Calculated properties

1. Pd (001) on B2O3 (01−11) (trigonal boria type): r²SCAN+rVV10 (remark: this method failed a lab check: a work of adhesion's change between two substrates) separation work 0.52 J m⁻², adhesion energy W_ad (capped at twice the metal's surface energy) 0.52 J m⁻², equilibrium wetting angle θ_eq 139 °
2. trigonal GaPO4 (0001)/trigonal CaMg2Bi2 (0001) interface: r²SCAN+rVV10 with HSE06 band edges valence band lineup (film measured from the substrate) -5.24 eV, conduction band lineup (film measured from the substrate) 0.90 eV
3. Pd (001) on HfGeO4 (112) (scheelite type): r²SCAN+rVV10 with HSE06 band edges electron injection barrier 3.14 eV
4. Im-3m W(110) on Cmc21 Si2N2O(110): r²SCAN+rVV10 (remark: this method failed a lab check: work of separation) ideal work of separation (W_sep) 2.41 J m⁻²
5. Bi(0001) on NaCl(110) (rock salt structure): r²SCAN+rVV10 with HSE06 band edges electron injection barrier 3.18 eV
6. R-3 Mo3Te4(01-12) on P-3m1 La2O3(0001): r²SCAN+rVV10 minimum interfacial distance 1.96 angstrom, interface dipole 0.88 eV
7. fluorite CaF2 (111)/fcc Ag (111) stack: r²SCAN+rVV10 (remark: this method missed its lab check) bulk static ε_r of the film material along the surface normal 7.05, surface-normal component of the film material's bulk electronic dielectric tensor 2.20
8. hexagonal CuAlO2 (10-10)/rock-salt MgO (100) interface: r²SCAN+rVV10 with HSE06 band edges valence band lineup (film measured from the substrate) 2.28 eV, conduction band lineup (film measured from the substrate) -0.91 eV